Calculated properties

Calculations on the reaction C2H4(g) → C2H4* (addition to dangling bonds; one C atom bonds to each site) at two neighbouring rebonded atoms at a step's foot (bare Si and bare Si) on rebonded SB steps on clean Si(001)-(2×1) (4.73 nm² slab cell) with r²SCAN+rVV10 (remark: a structure isn't fully relaxed; the steps were kept buckled, though a level form with spins is lower in some methods) yield a d(C–Si) in the product (shorter of the two new bonds) of 1.94 angstrom and a R_C–Si (product, longer of two bonds formed) of 1.95 angstrom. Calculations on the aqueous cleavage of the Si-H bond of SiH-H on an edge of a ten-atom cage cut from silicon and capped with H, as on a (100) face (a cluster model of silicon) by OH⁻ (plus 3 explicit H2O, etchant conc. 1 M, proceeding associatively) with r²SCAN-D4/SMD//B3LYP-D4 (remark: this method missed its lab check) yield a ΔG‡ at 25 °C (maximum rise in G from the reactants or any prior minimum) of 63.5 kJ/mol and a log10 k (Eyring, per bond, k in s⁻¹, 25 °C, 1 M etchant) of 1.7. With ωB97M-V//ωB97X-D3(BJ), we obtain for the reaction C2F3(g) → CF2C(g) + F(g) (parent molecule: trifluorovinyl radical) (remark: not checked against measurements) a D_0 of 4.42 eV. With ωB97X-D3(BJ), we obtain for gaseous TiCl(OH)3 (name: chlorotrihydroxotitanium) a r(Ti-Cl) of 2.223 angstrom, a Ti–O distance (center to ligand) of 1.783 angstrom, a chlorine–titanium–oxygen angle of 109 degrees, a minimum O-Ti-O angle of 109 degrees and a θ_max(O–Ti–O) of 110 degrees. Calculations on a single Ti adatom on the Si-terminated (010) surface of C49-TiSi2 (non-reconstructed surface, lowest-γ termination) with r2SCAN (remark: not checked against measurements; its lowest form is Si vacancy plus Ti on Si's site plus 2 × Si adatom; this ideal face wouldn't be stable in equilibrium) yield an effective energy of formation at 300 °C with respect to the bulk stoichiometric crystal of 0.73 eV. With r2SCAN, we obtain for the 96 O atoms in amorphous InGaZnO4 of low density (5.53 g/cm³) (defect-free, quenched sample 2) (remark: such values missed their lab check; a learned potential made the glass) a mean absolute ¹⁷O NQCC (C_Q) over all O nuclei of 3.72 MHz, a magnitude of the ¹⁷O quadrupole coupling constant C_Q averaged over the 49 atoms with 3 metal nearest neighbors of 4.63 MHz and a magnitude of the ¹⁷O quadrupole coupling constant C_Q averaged over the 47 atoms with 4 metal nearest neighbors of 2.77 MHz. Calculations on a single Ru adatom on two layers of pseudomorphic Cu on Ru(0001) with PBEsol (remark: the same calculation in r2SCAN+rVV10 missed its lab check on metal adatoms; the adatom is metastable, as it's lower once it enters or rearranges the surface; the added element's arrangement is assumed) yield an atomic adsorption energy with respect to the isolated atom (negative means binding) of -4.419 eV. Calculations on tungsten aluminum boride (WAlB) (Cmcm) with r²SCAN + Boltzmann transport (remark: this method missed its lab check) yield an electrical resistivity due to phonon scattering at 673 K, current along a of 29.8 μΩ cm, a phonon-limited electrical resistivity along b at 673 K of 145 μΩ cm, a phonon-limited electrical resistivity along c at 673 K of 51.3 μΩ cm and an average electrical resistivity over crystal directions at 673 K, phonon scattering only of 50.1 μΩ cm. With a mean-field microkinetic model on optB88-vdW//rev-vdW-DF2 (worse than guessing on published processes), we obtain for thermal ALD of Ir on Ir(111) from Ir(acac)3, then H2 (doses: 10 Pa for 2 s then 100 Pa for 10 s, with 5 s purges, acac: acetylacetonate) (remark: this model missed its lab check; the model has no sink for the precursor's carbon, so any that stays limits growth; self-limited growth, with solid C favoured) a net areal density of Ir atoms added per cycle at 300 °C of 0.50 atoms/nm² and a net areal density of Ir atoms added per cycle at 400 °C of 0.32 atoms/nm². With RPBE, we obtain for the Mo2N (fcc metal with ordered N in half of its octahedral holes)(001) / hcp Ru(0001) junction (listed from the bottom up, matched at 6:17 surface cells, strained by up to 1.8%, each crystal's close-packed rows turned from the last one's by 4°) (remark: the same calculation in r2SCAN missed its lab check; an idealized interface) a work of adhesion between Mo2N (bottom) and Ru (top) of 2.87 J/m². Calculations on (Mg, Sn)-codoped w-AlN with Mg on 4.17% and Sn on 4.17% of cation sites (σ = 0, monodomain, single SQS configuration, Al44Mg2Sn2N48) with PBEsol (remark: not checked against measurements) yield a C11 of 360 GPa, a C12 of 132 GPa, a C13 of 105 GPa, a C33 of 336 GPa and a C44 of 105 GPa. Calculations on anatase TiO2 with 1 Ga for Ti and 1 interstitial H in 16 formula units (lowest arrangement found, stress-free, space group P1, the ideal anatase cell's axes a ≤ b) with PBEsol on r²SCAN+rVV10 geometries (remark: not checked against measurements) yield an average a-axis dynamical effective charge of oxygen of -3.18 e, a mean O BEC along b of -3.10 e, a mean Z*cc(O) of -2.74 e, an average a-axis dynamical effective charge of hydrogen of 0.66 e, a mean H BEC along b of 0.56 e and a mean Z*cc(H) of 0.46 e. Calculations on CH3CH* → CH3* + CH* on the Si-terminated TiSi(210) surface (b < c < a) with harmonic transition-state theory on rev-vdW-DF2 (remark: this method missed its lab check on barriers) yield a base-10 logarithm of the forward reaction rate constant in s⁻¹ at 200 °C of -3.5, a base-10 logarithm of the forward reaction rate constant in s⁻¹ at 300 °C of -0.4, a base-10 logarithm of the forward reaction rate constant in s⁻¹ at 400 °C of 1.8 and a log10 of the reverse rate constant in s⁻¹ at 300 °C, per site at unit coverages of 3.5. Calculations on H solute at the Σ7(321)[-111] STGB of fcc Rh (on a Rh site at a distance of 0.2 Å from the grain boundary plane, 1 solute atom per 0.81 nm² of boundary) with r2SCAN (remark: this method missed its lab check; the solute relaxes over 1 Å off that site) yield a ΔE_seg from a bulk Rh interstitial site (negative = attractive) of 0.61 eV. Calculations on the gas-phase reaction Si(nPr)Cl3 → SiCl3 + nPr with a collision-limit estimate on PBE0-D3(BJ) (remark: not checked against measurements) yield a common logarithm of an upper bound on the high-pressure-limit rate constant in s⁻¹ at 200 °C of -20.1, a common logarithm of an upper bound on the high-pressure-limit rate constant in s⁻¹ at 300 °C of -13.1 and a common logarithm of an upper bound on the high-pressure-limit rate constant in s⁻¹ at 400 °C of -8.1. With PBE0-D3(BJ)/SMD//B3LYP-D4, we obtain for the aqueous cleavage of the Sn-O bond of Sn(CH3)(OH)2-OSn(OH)2CH3 (a cluster model of a tin-oxo resist) by H2O2 (keeping its O-O bond) (3 additional explicit water molecules, 1 M etchant, pathway in which the metal first binds the incoming group) (remark: this method missed its lab check; includes the metal's uptake of water; the metal may hold too few waters; forms with a further bridge, which can be much lower, were left out) a ΔG of the product complex vs. separated reactants (25 °C) of 5.1 kJ/mol. With scalar-relativistic Hartree-Fock, we obtain for a free pair of neutral titanium and nickel atoms (ΔE = E_pair − ΣE_atom, lowest electronic state identified) (remark: not checked against measurements) an energy relative to the separated atoms at R = 0.2 Å of 11335.7 eV, an energy relative to the separated atoms at R = 0.25 Å of 6892.2 eV, an energy relative to the separated atoms at R = 0.3 Å of 4417.2 eV, an energy relative to the separated atoms at R = 0.35 Å of 2986.5 eV, an energy relative to the separated atoms at R = 0.4 Å of 2115.1 eV and an energy relative to the separated atoms at R = 0.45 Å of 1540.9 eV. With ωB97M-V//r²SCAN+rVV10, we obtain for the reaction [C8H11O2Si]* + Ru(tmm)(CO)3 → [C8H11O2Si]Ru(tmm)(CO)2* + CO (Ru(tmm)(CO)3 = tricarbonyl(trimethylenemethane)ruthenium) at a full inhibitor layer of trimethoxy(phenyl)silane (bound by SiPh(OMe)3 + H* → SiC8H11O2* + CH4O; 2.1 per nm²) on amorphous SiO2 with 4.1 OH per nm² (1.45 nm² cell) (remark: not checked against measurements; one patch of a glass that a learned potential made; the slab has a lower form) a reaction energy with the products still adsorbed, referenced to the separated reactants of 0.60 eV and an overall reaction energy, separated reactants to separated products of 0.70 eV. With r²SCAN+rVV10, we obtain for the reaction AsH3(g) → AsH2* + H* (dissociative adsorption) at two atoms of one trimer (bare As and bare As) on clean GaAs (111)B substrate with the (2×2) surface structure (1.66 nm² slab cell) a d(As–As) at the TS (bond formed) of 3.16 angstrom, a R(H-As) in the transition-state geometry, new bond of 2.31 angstrom, a transition-state interatomic distance of the As–H bond broken in the reaction of 1.59 angstrom and a lower bound on the TS imaginary frequency of 194 cm-1. Calculations on Ru substituting for Ti in amorphous TiB2 (avg. over sites) with RPBE on r²SCAN geometries (remark: not checked against measurements; a learned potential made the glass) yield a substitutional formation energy referenced to bulk Ru and bulk Ti of 1.09 eV. With r²SCAN+rVV10, we obtain for polar orthorhombic (Pca21) Hf0.5Zr0.5O2 with Nb on 6.25% of the cation sites and N on 3.12% of the anion sites (stress-free cell, one SQS of composition Hf15Zr15Nb2O62N2, uniform +P to -P reversal, polar ↔ spacer layers) (remark: not checked against measurements) an end-point energy difference of the switching path (final minus initial) at fixed dopant arrangement of 2.0 meV per formula unit and a Psp (half the switching charge along c) of 54.7 μC cm⁻². Calculations on an O atom (bonded to 1 In and 3 Zn; 3.51 Å from the defect) at an O vacancy (charge +2; the missing O was bonded to 3 In; nearest metals In at 2.1 Å, In at 2.3 Å, In at 2.9 Å, Zn at 2.9 Å and Zn at 3.1 Å) in amorphous In-Zn-O with In:Zn = 1:5 with LAK on r²SCAN geometries (remark: such values missed their lab check; a learned potential made the glass; includes a lasting rearrangement of the glass) yield a ¹⁷O NMR quadrupolar coupling parameter C_Q of 1.48 MHz. Calculations on W-doped InGaZnO4 (R3m, 11.1% of Ga sites substituted, 1.4×10²¹ cm⁻³) (Ga/Zn layer-ordered crystal, periodic neutral dopants on Cs sites, pristine r2SCAN cell, no SOC) with TASK on r²SCAN geometries (remark: the same calculation in HSE06 missed its lab check; another form is close in energy, and other methods may prefer it) yield a c-axis electron conductivity mass of the pristine host under equivalent rigid-band n-type doping of 0.557 m_0 and an optical effective mass normal to c of the undoped host at the same electron density in the rigid-band approximation of 0.444 m_0. With ωB97M-V//ωB97X-D3(BJ), we obtain for the gas-phase dissociation Ni(CO)3(NH3)⁺ → Ni(CO)3⁺ + NH3 (remark: not checked against measurements; far from the other functionals; the double hybrid and the other functionals disagree) an energy change on dissociation at 0 K of 1.44 eV.